OsCaO2Se [#123], at 12 gigapascals by DFT (r2SCAN) (remark: doubtful) → density of states within about 0.2 eV of the Fermi energy 0.419 states/eV per atom
Al2NiRu [#123], +0.8% [001] uniaxial strain by DFT-PBE → density of states within about 0.2 eV of the Fermi energy 0.359 states/eV per atom, ⟨vF⟩ 5.233 10⁵ m/s, energy relative to the unstrained structure 0.628 meV per atom, σ (uniaxial, tension positive) 1.958 GPa
CSi5 [P3m1] by RPBE (remark: doubtful) → density of states within about 0.2 eV of the Fermi energy 0.077 states/eV per atom
W3Nb2C2N3 [#187] by WC → density of states within about 0.2 eV of the Fermi energy 0.266 states/eV per atom
NbSTe [#187], [1-100]–[0001] shear strain: +1.2% by r2SCAN+D3(BJ) → density of states within about 0.2 eV of the Fermi energy 1.098 states/eV per atom, energy relative to the unstrained structure 0.084 meV per atom, shearing stress 0.110 GPa
CuAg2Sb [#31] by DFT-PBEsol → density of states within about 0.2 eV of the Fermi energy 0.240 states/eV per atom
In3Na [#221], lattice parameters set to NaPb3 values by rSCAN (remark: doubtful: the k-mesh, or the interpolation on it, may be too coarse) → density of states within about 0.2 eV of the Fermi energy 0.524 states/eV per atom
Na2NbOsO6 [R-3] by DFT-PBE → density of states within about 0.2 eV of the Fermi energy 0.407 states/eV per atom